diamond cubic Si, B_Si-Cr_i pair, charge +1, spin 2, about Cs symmetry, nucleus: Si with 4 Si at 2.35 to 2.36 Å, 4.81 Å from the atom with the most spin, mean of 3 alike; HSE06 (remark: the isotropic part lacks core polarization); smallest-magnitude principal value of the ²⁹Si hyperfine tensor -4.73 MHz; median-magnitude eigenvalue of A(²⁹Si) -4.85 MHz; largest-magnitude principal component of A(²⁹Si) -6.84 MHz